DFT results

## AgY₂Ge (space group #11)
r²SCAN results
principal component of the electric field gradient at the silver site: 13.9 ×10²¹ V/m²
silver electric field gradient (EFG) asymmetry parameter: 0.52
principal component of the electric field gradient at the germanium site: 0.98 ×10²¹ V/m²
germanium electric field gradient (EFG) asymmetry parameter: 0.41
absolute value of the nuclear quadrupole coupling constant of germanium: 4.66 MHz
Ge NQR frequency ν_NQR (highest line): 0.766 MHz

## OsBa₂K₃O₆ (space group #12)
r²SCAN results
hole effective mass along a: 2.9 mₑ

## Au₂ThGd (space group #31)
r²SCAN results
formation energy per atom: -0.77 eV/atom

## VPt₂S₆ (space group #2)
r2SCAN+rVV10 results
formation energy per atom: -0.59 eV/atom

## AlPtNiSc (space group #216)
r²SCAN results
reflection dip wavelength λ_dip: 510 nm
minimum reflectance of the dip: 35 %

## HgCu₂GeSe₂S₂ (space group #42)
r²SCAN results
electron DOS effective mass: 0.087 mₑ
Nc at 300 K: 6.5e+17 cm^-3
energy separation to the next conduction band: 1.97 eV
hole effective mass: 0.95 mₑ
m*_DOS,h: 2.0 mₑ
effective density of states for holes at T = 300 K: 7.2e+19 cm^-3

## double perovskite MoZnBa₂O₆
r²SCAN results
bulk/shear modulus ratio: 2.24
longitudinal elastic wave velocity (vl): 5.83 km s⁻¹
sound velocity vT (shear mode): 3.08 km s⁻¹
vm: 3.45 km s⁻¹
Debye temperature: 433 K
κL,min: 1.2 W m⁻¹ K⁻¹

## Al₇Ga₄Ag (space group #164)
r²SCAN results
ε2^inter(3 eV): 6.8
ε2^inter(5 eV): 1.4

## NiCr2S4 (space group Fd-3m)
r²SCAN results
mean Ni Bader volume: 12.8 Å3
mean Cr Bader volume: 9.4 Å3
mean S Bader volume: 21.5 Å3

## KNaGa2I4 (space group P2/m)
HSE results
calculated direct gap Eg^dir: 3.16 eV
calculated Eg^SOC: 3.07 eV
calculated direct band gap with SOC: 3.07 eV

## PtCoCa₂O₆ (space group #2)
HSE results
calculated Eg: 0.67 eV

## Cs₂Se₃S₂ (space group #12)
r2SCAN+rVV10 results
DOS at the Fermi level: 0.056 per eV per atom